DFT results

1. YMgRh3Zn (R3m): r²SCAN formation energy -0.6 eV per atom